First-principles data

When Pb3S2Cl2 [C2/m] is calculated with DFT (r2SCAN), the crystallographic density D$_{x}$ is 5.567 g/cm³, the mean NN distance is 2.824 Å, the lattice constant a is 13.97 Å, the cell parameter along the b axis is 4.207 Å, the cell length c is 7.922 Å and the angle β between the conventional lattice vectors a and c is 104.3 degrees.

We ran DFT (r2SCAN) on Mg$_{2}$Zn$_{2}$CdO$_{5}$ [No. 8] and found that its crystallographic density D$_{x}$ is 4.909 g/cm³, its mean NN distance is 1.988 Å, its lattice constant a is 17.18 Å, its cell parameter along the b axis is 3.275 Å, its cell length c is 4.644 Å and its angle β between the conventional lattice vectors a and c is 105.7 degrees.

We ran DFT (r2SCAN) on Zr$_{8}$AlIn [No. 83] and found that its crystallographic density D$_{x}$ is 6.508 g/cm³, its mean NN distance is 3.060 Å, its lattice constant a is 7.252 Å, its cell length c is 4.229 Å, its mean Al–neighbor distance (12 nearest neighbors) is 3.073 Å and its mean In–neighbor distance (12 nearest neighbors) is 3.229 Å.

When Cs$_{2}$Rb$_{2}$MgCd$_{3}$P$_{4}$ [No. 42] is calculated with DFT (r2SCAN), the crystallographic density D$_{x}$ is 4.438 g/cm³, the mean NN distance is 2.965 Å, the lattice constant a is 9.047 Å, the cell parameter along the b axis is 9.047 Å, the cell length c is 16.86 Å and the mean Mg–neighbor distance (4 nearest neighbors) is 2.672 Å.

When Na$_{2}$CdSiSe$_{2}$Te$_{2}$ [No. 5] is calculated with DFT (PBEsol), the crystallographic density D$_{x}$ is 4.551 g/cm³, the mean NN distance is 2.552 Å, the lattice constant a is 13.64 Å, the cell parameter along the b axis is 5.265 Å, the cell length c is 6.220 Å and the angle β between the conventional lattice vectors a and c is 101.5 degrees.

We ran DFT (r2SCAN) on Mg$_{2}$TeH$_{2}$ [No. 139] and found that its crystallographic density D$_{x}$ is 4.040 g/cm³, its mean NN distance is 2.296 Å, its lattice constant a is 3.635 Å, its cell length c is 11.09 Å and its average distance from the Mg site to its 4 nearest neighbors is 2.095 Å.

We ran DFT (r2SCAN) on ZnZrO3 [R3c] and found that its crystallographic density D$_{x}$ is 5.815 g/cm³, its mean NN distance is 2.009 Å, its lattice constant a is 5.304 Å, its cell length c is 14.39 Å and its average distance from the Zr site to its 3 nearest neighbors is 2.054 Å.

We ran DFT (PBEsol) on Eu$_{2}$Pd$_{3}$ [No. 71] and found that its crystallographic density D$_{x}$ is 9.761 g/cm³, its mean NN distance is 2.771 Å, its lattice constant a is 4.535 Å, its cell parameter along the b axis is 5.512 Å, its cell length c is 8.482 Å and its average distance from the Eu site to its 15 nearest neighbors is 3.313 Å.

When Au2CoSnS4 [I-42m] is calculated with DFT (r2SCAN), the crystallographic density D$_{x}$ is 6.766 g/cm³, the mean NN distance is 2.272 Å, the lattice constant a is 5.600 Å, the cell length c is 10.95 Å and the average distance from the Au site to its 4 nearest neighbors is 2.484 Å.

When 2H delafossite InCuO$_{2}$ is calculated with DFT (PBEsol), the crystallographic density D$_{x}$ is 6.380 g/cm³, the mean NN distance is 1.915 Å, the lattice constant a is 3.310 Å, the cell length c is 11.54 Å and the mean In–neighbor distance (6 nearest neighbors) is 2.185 Å.

We ran DFT (r2SCAN) on La$_{2}$CuNi$_{2}$ [No. 71] and found that its crystallographic density D$_{x}$ is 7.787 g/cm³, its mean NN distance is 2.668 Å, its lattice constant a is 4.443 Å, its cell parameter along the b axis is 5.248 Å, its cell length c is 8.390 Å and its average distance from the Cu site to its 4 nearest neighbors is 2.555 Å.

We ran DFT (r2SCAN) on LaCuAuAg [No. 160] and found that its crystallographic density D$_{x}$ is 9.690 g/cm³, its mean NN distance is 2.781 Å, its lattice constant a is 4.561 Å, its cell length c is 14.48 Å and its average distance from the Cu site to its 10 nearest neighbors is 2.934 Å.

When MoCaSe₄ [I4₁/a, tetragonal] is calculated with DFT (r2SCAN), the crystallographic density D$_{x}$ is 4.487 g/cm³, the mean NN distance is 2.447 Å, the lattice constant a is 6.476 Å, the cell length c is 15.95 Å and the average distance from the Ca site to its 8 nearest neighbors is 3.149 Å.

When In$_{2}$SbAs [No. 115] is calculated with DFT (r2SCAN), the crystallographic density D$_{x}$ is 5.565 g/cm³, the mean NN distance is 2.715 Å, the lattice constant a is 4.483 Å, the cell length c is 6.331 Å and the average distance from the As site to its 4 nearest neighbors is 2.684 Å.

We ran DFT (r2SCAN) on Fe3Ge [Fm-3m] (+2% biaxial strain in the (110) plane) and found that its crystallographic density D$_{x}$ is 8.233 g/cm³, its mean NN distance is 2.472 Å, its shortest Fe–neighbor distance in the first coordination shell is 2.472 Å, its maximum distance from Fe to its first-shell neighbors is 2.541 Å and its ε$_{⊥}$ (normal to the (110) plane) is -2.148 %.

We ran hybrid DFT (HSE06) on RbBaBi [P63/mmc] and found that its crystallographic density D$_{x}$ is 5.607 g/cm³, its mean NN distance is 3.666 Å, its lattice constant a is 6.213 Å, its cell length c is 7.651 Å and its average distance from the Bi site to its 11 nearest neighbors is 3.891 Å.

We ran DFT (r2SCAN) on NbRuAs [No. 216] and found that its crystallographic density D$_{x}$ is 8.536 g/cm³, its mean NN distance is 2.571 Å, its lattice constant a is 5.937 Å and its average distance from the As site to its 4 nearest neighbors is 2.571 Å.

When Zr$_{4}$C$_{3}$O [No. 65] is calculated with DFT (r2SCAN), the crystallographic density D$_{x}$ is 6.744 g/cm³, the mean NN distance is 2.317 Å, the lattice constant a is 6.647 Å, the cell parameter along the b axis is 9.348 Å, the cell length c is 3.304 Å and the average distance from the Zr site to its 6 nearest neighbors is 2.342 Å.

When TaNbSb$_{2}$ [No. 25] is calculated with DFT (r2SCAN), the crystallographic density D$_{x}$ is 10.13 g/cm³, the mean NN distance is 2.791 Å, the lattice constant a is 3.716 Å, the cell parameter along the b axis is 3.717 Å, the cell length c is 12.28 Å and the average distance from the Sb site to its 6 nearest neighbors is 2.802 Å.

When Mn3AuN [P-4m2] is calculated with DFT (PBEsol), the crystallographic density D$_{x}$ is 10.73 g/cm³, the mean NN distance is 2.079 Å, the lattice constant a is 3.912 Å, the cell length c is 3.798 Å and the average distance from the Au site to its 12 nearest neighbors is 2.740 Å.

We ran DFT (r2SCAN) on Ca$_{3}$BSbO$_{3}$ [No. 194] and found that its crystallographic density D$_{x}$ is 3.427 g/cm³, its mean NN distance is 1.998 Å, its lattice constant a is 5.132 Å, its cell length c is 12.78 Å and its mean distance between the Ca site and its first-shell neighbors is 2.464 Å.

When Zn3In2O6 [R3m] is calculated with DFT (r2SCAN), the crystallographic density D$_{x}$ is 6.191 g/cm³, the mean NN distance is 1.998 Å, the lattice constant a is 3.409 Å, the cell length c is 41.71 Å and the mean distance between the In site and its first-shell neighbors is 2.146 Å.

We ran DFT (r2SCAN) on NaRb$_{2}$TlBr$_{6}$ [No. 148] and found that its crystallographic density D$_{x}$ is 4.210 g/cm³, its mean NN distance is 2.919 Å, its lattice constant a is 8.018 Å, its cell length c is 18.65 Å and its average distance from the Br site to its 2 nearest neighbors is 2.842 Å.

When CrCu$_{2}$ScN [No. 123] is calculated with DFT (PBEsol), the crystallographic density D$_{x}$ is 6.427 g/cm³, the mean NN distance is 2.118 Å, the lattice constant a is 4.024 Å, the cell length c is 3.799 Å and the average distance from the Cu site to its 2 nearest neighbors is 2.012 Å.

When Sr$_{5}$MgSe$_{5}$S [No. 8] is calculated with DFT (r2SCAN), the crystallographic density D$_{x}$ is 4.293 g/cm³, the mean NN distance is 2.945 Å, the lattice constant a is 7.512 Å, the cell parameter along the b axis is 12.97 Å, the cell length c is 7.503 Å and the angle β between the conventional lattice vectors a and c is 109.8 degrees.

We ran r²SCAN+rVV10 on Hf2SnVSe8 [P3m1] and found that its crystallographic density D$_{x}$ is 6.583 g/cm³, its mean NN distance is 2.642 Å, its lattice constant a is 3.718 Å, its cell length c is 24.40 Å and its average distance from the V site to its 6 nearest neighbors is 2.560 Å.

When zinc-blende magnesium telluride is calculated with DFT (r2SCAN), the crystallographic density D$_{x}$ is 3.733 g/cm³, the mean NN distance is 2.800 Å, the lattice constant a is 6.466 Å and the average distance from the Mg site to its 4 nearest neighbors is 2.800 Å. Measurements on it find a = 6.42 Å (zincblende). Measurements on MgTe (hexagonal, P63mc) find a density of 3.86 g/cm³.

When InGaP2 [P3m1] is calculated with DFT (r2SCAN), the crystallographic density D$_{x}$ is 4.455 g/cm³, the mean NN distance is 2.414 Å, the lattice constant a is 4.002 Å, the cell length c is 6.624 Å and the average distance from the P site to its 4 nearest neighbors is 2.464 Å.

When TaSi$_{2}$C$_{3}$ [No. 156] is calculated with DFT (r2SCAN), the crystallographic density D$_{x}$ is 6.492 g/cm³, the mean NN distance is 1.931 Å, the lattice constant a is 3.165 Å, the cell length c is 8.056 Å and the average distance from the Ta site to its 4 nearest neighbors is 2.073 Å.

We ran hybrid DFT (HSE06) on lithium bismuthide [No. 194] and found that its crystallographic density D$_{x}$ is 4.595 g/cm³, its mean NN distance is 2.749 Å, its lattice constant a is 4.759 Å, its cell length c is 8.468 Å and its average distance from the Bi site to its 11 nearest neighbors is 2.945 Å. As measured, Li3Bi (cubic, Fm-3m) has a density of 4.98 g/cm³.

We ran DFT (r2SCAN) on In$_{3}$GaP$_{4}$ [No. 166] and found that its crystallographic density D$_{x}$ is 5.659 g/cm³, its mean NN distance is 2.682 Å, its lattice constant a is 3.823 Å, its cell length c is 37.43 Å and its average distance from the P site to its 6 nearest neighbors is 2.704 Å.

When Al$_{2}$Ga$_{2}$Sb$_{3}$As [No. 156] is calculated with DFT (r2SCAN), the crystallographic density D$_{x}$ is 4.794 g/cm³, the mean NN distance is 2.582 Å, the lattice constant a is 4.253 Å, the cell length c is 14.01 Å and the average distance from the Sb site to its 4 nearest neighbors is 2.637 Å.